According to transition-state theory on optB88-vdW//r²SCAN+rVV10, the reaction [C2H3O2]* + Mo(PhEt)2 → [C2H3O2]Mo(PhEt)* + PhEt (Mo(PhEt)2 = bis(ethylbenzene)molybdenum) at a full inhibitor layer of acetic acid (bound by AcOH + OH* → C2H3O2* + H2O; 5.4 per nm²) on a-Al2O3 with a surface OH coverage of 7.2 per nm² (1.11 nm² cell, gas at 10 Pa) (remark: not checked against measurements; an unconfirmed saddle; one patch of a glass that a learned potential made; the reference layer relaxed to a lower form; the slab has a lower form; with estimated vibrations) has a k_B T² d ln k/dT for the reaction from the adsorbed state at 250 °C of 1.36 eV, a log10 of the forward rate constant from the adsorbed state (s⁻¹) at 250 °C of -0.1 and a log10 of the reaction probability at 250 °C of -10.4.
At the transition-state theory on optB88-vdW//r²SCAN+rVV10 level, the reaction [C2H5O]* + HfCl4 → Cl* + [C2H5O]HfCl3 at a full inhibitor layer of ethanol (bound by EtOH → C2H5O* + ½ H2; 5.9 per nm²) on bare Mo(110) surface (1.54 nm² cell, gas at 10 Pa) (remark: not checked against measurements; from a constrained structure, not a true saddle; the top may be a constrained point on the way into the layer; with estimated vibrations) shows a k_B T² d ln k/dT for the reaction from the adsorbed state at 250 °C of 1.06 eV, a log10 of the forward rate constant from the adsorbed state (s⁻¹) at 250 °C of 2.3, a decadic logarithm of the reverse reaction rate constant, k in s⁻¹, at 250 °C of -4.3 and a log10 of the reaction probability at 250 °C of -9.7.
At the transition-state theory on ωB97M-V//r²SCAN+rVV10 level, the reaction O-H* + HfCl4 → O-HfCl3* + HCl at a full inhibitor layer of (dimethylamino)trimethylsilane (bound by SiMe3(NMe2) + H* → SiC3H9* + C2H7N; 2.7 per nm²), less one molecule per cell, on amorphous WO3 with 4.1 OH per nm² (a model of tungsten's native oxide) (1.46 nm² cell, gas at 10 Pa) (remark: not checked against measurements; from a constrained structure, not a true saddle; one patch of a glass that a learned potential made; with estimated vibrations) shows a k_B T² d ln k/dT for the reaction from the adsorbed state at 250 °C of 1.87 eV, a log10 of the forward rate constant from the adsorbed state (s⁻¹) at 250 °C of -5.0 and a log10 of the reaction probability at 250 °C of -11.0.
At the transition-state theory on rev-vdW-DF2//r²SCAN+rVV10 level, the reaction N-H* + Hf(NEtMe)4 → N-Hf(NEtMe)3* + HNEtMe (Hf(NEtMe)4 = tetrakis(ethylmethylamido)hafnium) at a full inhibitor layer of acetic acid (bound by AcOH + NH2* → C2H3O2* + NH3; 4.3 per nm²), less one molecule per cell, on amorphous Si3N4 surface with 4.3 NH2 nm⁻² and 4.3 NH nm⁻² (1.16 nm² cell, gas at 10 Pa) (remark: not checked against measurements; crowded by its periodic images; its edge-sharing tetrahedra may be unusually reactive; one patch of a glass that a learned potential made; the slab has a lower form; with estimated vibrations) shows a k_B T² d ln k/dT for the reaction from the adsorbed state at 250 °C of 1.28 eV and a log10 of the forward rate constant from the adsorbed state (s⁻¹) at 250 °C of 0.7.
At the transition-state theory on rev-vdW-DF2//r²SCAN+rVV10 level, the reaction [C4H10O3Si]H* + HfCp(NMe2)3 → [C4H10O3Si]Hf(C5H5)(NMe2)2* + HNMe2 (HfCp(NMe2)3 = (cyclopentadienyl)tris(dimethylamido)hafnium) at a full inhibitor layer of butyltrihydroxysilane (bound by Si(nBu)(OH)3 + OH* → SiC4H11O3* + H2O; 4.2 per nm²), less one molecule per cell, on a-HfO2 with a surface OH coverage of 6.7 per nm² (1.19 nm² cell, gas at 10 Pa) (remark: not checked against measurements; an unconfirmed saddle; one patch of a glass that a learned potential made; the reference layer relaxed to a lower form; with estimated vibrations) shows a k_B T² d ln k/dT for the reaction from the adsorbed state at 250 °C of 0.12 eV, a log10 of the forward rate constant from the adsorbed state (s⁻¹) at 250 °C of 9.8, a decadic logarithm of the reverse reaction rate constant, k in s⁻¹, at 250 °C of 9.6 and a log10 of the reaction probability at 250 °C of -3.0.
According to transition-state theory on HSE06-D3(BJ)//r²SCAN+rVV10, the reaction C6H4N3* + H2 → benzotriazole + H* at a full inhibitor layer of benzotriazole (bound by benzotriazole + OH* → C6H4N3* + H2O; 2.1 per nm²) on a-SiO2 with a surface OH coverage of 4.1 per nm² (1.45 nm² cell, gas at 10 Pa) (remark: r2SCAN+rVV10 missed its lab check on layers' densities and losses; one patch of a glass that a learned potential made; the slab has a lower form) has a k_B T² d ln k/dT for the reaction from the adsorbed state at 250 °C of 1.55 eV, a log10 of the forward rate constant from the adsorbed state (s⁻¹) at 250 °C of -5.4, a decadic logarithm of the reverse reaction rate constant, k in s⁻¹, at 250 °C of -0.4, an Arrhenius desorption energy E_des of the gaseous product, T = 250 °C of 0.77 eV, a log10 of the desorption rate constant of the gaseous product in s⁻¹ at 250 °C of 9.9 and a log10 of the reaction probability at 250 °C of -17.6.
At the transition-state theory on r²SCAN+rVV10 level, the reaction aniline → C6H6N* + H* (by C-H scission, on the surface's metal atoms) on Ru(0001) with a (2×2) overlayer of 0.25 ML O in hcp hollow sites (1.01 nm² cell, gas at 10 Pa) (remark: this method missed its lab check on sticking probabilities) shows a k_B T² d ln k/dT for the reaction from the adsorbed state at 250 °C of 0.92 eV, a log10(A / s⁻¹) for the reaction from the adsorbed state at 250 °C of 12.6, a log10 of the forward rate constant from the adsorbed state (s⁻¹) at 250 °C of 3.8, a decadic logarithm of the reverse reaction rate constant, k in s⁻¹, at 250 °C of 8.4 and a log10 of the reaction probability at 250 °C of 0.0.
At the transition-state theory on r²SCAN+rVV10 level, the reaction Ru(chd)(CO)3 → C9H7O3Ru* + H* (by C-H scission, on the surface's metal atoms; Ru(chd)(CO)3 = tricarbonyl(1,3-cyclohexadiene)ruthenium) at a full inhibitor layer of butylphosphonic acid (bound by BuPO3H2 → PC4H10O3* + ½ H2; 5.6 per nm²), less one molecule per cell, on clean TiN(100) (1.78 nm² cell, gas at 10 Pa) (remark: not checked against measurements; from a constrained structure, not a true saddle; with estimated vibrations) shows a k_B T² d ln k/dT for the reaction from the adsorbed state at 250 °C of 3.45 eV, a log10(A / s⁻¹) for the reaction from the adsorbed state at 250 °C of 12.3, a log10 of the forward rate constant from the adsorbed state (s⁻¹) at 250 °C of -20.9 and a log10 of the reaction probability at 250 °C of -34.4.
According to transition-state theory on optB88-vdW//r²SCAN+rVV10, the reaction [C2H3O2]H* + HfCl4 → [C2H3O2]HfCl3* + HCl at a full inhibitor layer of acetic acid (bound by AcOH + OH* → C2H3O2* + H2O; 3.9 per nm²) on a-Ta2O5 with a surface OH coverage of 4.7 per nm² (1.27 nm² cell, gas at 10 Pa) (remark: not checked against measurements; an unconfirmed saddle; one patch of a glass that a learned potential made; the slab has a lower form; with estimated vibrations) has a k_B T² d ln k/dT for the reaction from the adsorbed state at 250 °C of 1.32 eV, a log10 of the forward rate constant from the adsorbed state (s⁻¹) at 250 °C of 0.4, a decadic logarithm of the reverse reaction rate constant, k in s⁻¹, at 250 °C of 9.2 and a log10 of the reaction probability at 250 °C of -0.1.
According to transition-state theory on optB88-vdW//r²SCAN+rVV10, the reaction C6H9* + H2 → hexyne + H* at a full inhibitor layer of 3-hexyne (bound by hexyne → C6H9* + ½ H2; 3.4 per nm²) on bare W(110) surface (1.48 nm² cell, gas at 10 Pa) (remark: r2SCAN+rVV10 missed its lab check on layers' densities and losses; a barrierless path may exist; a higher saddle may lie on the way; the saddle may be that of another motion) has a k_B T² d ln k/dT for the reaction from the adsorbed state at 250 °C of 0.75 eV, a log10 of the forward rate constant from the adsorbed state (s⁻¹) at 250 °C of 5.9, a decadic logarithm of the reverse reaction rate constant, k in s⁻¹, at 250 °C of 0.2 and a log10 of the reaction probability at 250 °C of -21.6.
According to transition-state theory on rev-vdW-DF2//r²SCAN+rVV10, the reaction MoCl5 → MoCl4* + Cl* at a full inhibitor layer of aniline (bound by aniline → C6H6N* + ½ H2; 3.4 per nm²), less one molecule per cell, on bare WC(0001), ending in W (0.88 nm² cell, gas at 10 Pa) (remark: not checked against measurements; from a constrained structure, not a true saddle; the true top may be higher; with estimated vibrations) has a k_B T² d ln k/dT for the reaction from the adsorbed state at 400 °C of 0.51 eV, a log10 of the forward rate constant from the adsorbed state (s⁻¹) at 400 °C of 9.4, a decadic logarithm of the reverse reaction rate constant, k in s⁻¹, at 400 °C of 11.9 and a log10 of the gross forward rate per site in s⁻¹ at 400 °C, not corrected for the reverse reaction of 4.1.
At the transition-state theory on rev-vdW-DF2//r²SCAN+rVV10 level, the reaction Ru(dmbd)(CO)3 → Ru(CO)3* + dmbd* (Ru(dmbd)(CO)3 = tricarbonyl(2,3-dimethylbutadiene)ruthenium) at a full inhibitor layer of butylphosphonic acid (bound by BuPO3H2 → PC4H10O3* + ½ H2; 5.4 per nm²) on bare Cu(111) surface (1.48 nm² cell, gas at 10 Pa) (remark: not checked against measurements; a surface atom is drawn up, over an unknown barrier; from a constrained structure, not a true saddle; its electronic state is in doubt; the top may be a constrained point on the way into the layer; with estimated vibrations) shows a k_B T² d ln k/dT for the reaction from the adsorbed state at 250 °C of 3.65 eV, a log10 of the forward rate constant from the adsorbed state (s⁻¹) at 250 °C of -24.1 and a log10 of the reaction probability at 250 °C of -39.9.
According to transition-state theory on rev-vdW-DF2//r²SCAN+rVV10, the reaction Ru(EtCp)2 → C14H17Ru* + H* (by C-H scission, and then H2O leaves to the gas; Ru(EtCp)2 = bis(ethylcyclopentadienyl)ruthenium) at a full inhibitor layer of bis(dimethylamino)dimethylsilane (bound by SiMe2(NMe2)2 + H* → SiC4H12N* + C2H7N; 1.4 per nm²) on model native oxide of Cu: Cu2O(100), bridging OH coverage 5.6 per nm² (1.43 nm² cell, gas at 10 Pa) (remark: not checked against measurements; with estimated vibrations) has a k_B T² d ln k/dT for the reaction from the adsorbed state at 250 °C of 1.48 eV, a log10 of the forward rate constant from the adsorbed state (s⁻¹) at 250 °C of -1.3, a decadic logarithm of the reverse reaction rate constant, k in s⁻¹, at 250 °C of 10.6, an Arrhenius desorption energy E_des of the gaseous product, T = 250 °C of 0.56 eV, a log10 of the desorption rate constant of the gaseous product in s⁻¹ at 250 °C of 11.1 and a log10 of the reaction probability at 250 °C of -14.2.
At the transition-state theory on r²SCAN+rVV10 level, the reaction HfI4 → HfI3* + I* on bare cubic TaN(100), distorted (1.54 nm² cell, gas at 10 Pa) (remark: this method missed its lab check on sticking probabilities; its electronic state is in doubt; the ideal slab's distortion is peculiar to this cell) shows a k_B T² d ln k/dT for the reaction from the adsorbed state at 250 °C of 0.67 eV, a log10(A / s⁻¹) for the reaction from the adsorbed state at 250 °C of 12.9 and a log10 of the forward rate constant from the adsorbed state (s⁻¹) at 250 °C of 6.4.
According to transition-state theory on optB88-vdW//r²SCAN+rVV10, the reaction [C4H9S]* + Ru(tmm)(CO)3 → [C4H9S]Ru(tmm)(CO)2* + CO (Ru(tmm)(CO)3 = tricarbonyl(trimethylenemethane)ruthenium) at a full inhibitor layer of butanethiol (bound by BuSH + OH* → C4H9S* + H2O; 3.0 per nm²), less one molecule per cell, on hydroxylated monoclinic ZrO2(-111), with 4.5 bridging OH per nm² (1.33 nm² cell, gas at 10 Pa) (remark: not checked against measurements; an unconfirmed saddle; with estimated vibrations) has a k_B T² d ln k/dT for the reaction from the adsorbed state at 250 °C of 1.59 eV, a log10 of the forward rate constant from the adsorbed state (s⁻¹) at 250 °C of -2.3, a decadic logarithm of the reverse reaction rate constant, k in s⁻¹, at 250 °C of 5.9 and a log10 of the reaction probability at 250 °C of -9.7.
According to transition-state theory on HSE06-D3(BJ)//r²SCAN+rVV10, the reaction Ge-H* + SiMe3(NMe2) → Ge-SiMe3* + HNMe2 (SiMe3(NMe2) = (dimethylamino)trimethylsilane) on Si0.5Ge0.5(100)-(2×1):H (1 H per dimer atom) (1.22 nm² cell, gas at 10 Pa) (remark: r2SCAN+rVV10 missed its lab check on sticking probabilities; one random arrangement of the alloy) has a k_B T² d ln k/dT for the reaction from the adsorbed state at 250 °C of 0.99 eV, a log10 of the forward rate constant from the adsorbed state (s⁻¹) at 250 °C of 1.4, a decadic logarithm of the reverse reaction rate constant, k in s⁻¹, at 250 °C of 0.9 and a log10 of the reaction probability at 250 °C of -10.8.
At the transition-state theory on r²SCAN+rVV10 level, the reaction MoOCl3* + H2 → MoHOCl2* + HCl on N-MoOCl3* on AlN(0001) (surface Al terminated by 75% NH2 and 25% NH3), formed by reaction of MoOCl4 with N-H* and elimination of HCl (1.00 nm² cell, gas at 10 Pa) (remark: not checked against measurements; the polar slab has an unscreened field; the precursor's own reaction is doubtful; the reference surface relaxed to a lower form) shows a k_B T² d ln k/dT for the reaction from the adsorbed state at 250 °C of 0.89 eV, a log10(A / s⁻¹) for the reaction from the adsorbed state at 250 °C of 10.1, a log10 of the forward rate constant from the adsorbed state (s⁻¹) at 250 °C of 1.5, a decadic logarithm of the reverse reaction rate constant, k in s⁻¹, at 250 °C of 11.9, an Arrhenius desorption energy E_des of the gaseous product, T = 250 °C of 0.54 eV and a log10 of the product desorption prefactor in s⁻¹ (250 °C) of 15.3.